BaC2O5 (space group Pna21) / HSE06 hybrid DFT / computed least direct gap 7.06 eV / computed band gap with spin-orbit coupling 7.03 eV / density 3.40 g/cm³ / energy above competing phases 45 meV/atom
thorium tellurite (space group P21/c, No. 14) / G0W0 with spin-orbit coupling / computed band gap 5.6 eV
Sc2ZrNbN4 (space group P4/mmm) / r2SCAN meta-GGA / formation energy -1.9 eV/atom
Sc2Ge2Se5 (space group P-3m1, No. 164) / r2SCAN+rVV10 / net magnetic moment 0.0 μB/atom
Be6SiO8 (space group Pmn21) / r2SCAN meta-GGA / bulk modulus 185 GPa
WTe5 (space group Cmcm), (041) surface / r2SCAN+rVV10 / surface energy 0.2 J/m2
GaInO2 (space group R3m, No. 160) / HSE06+D3 / volume 14 Å³/atom
ThLa4Po5 (space group I4/m, No. 87) / r2SCAN meta-GGA / shear modulus 17 GPa / Young's modulus 47 GPa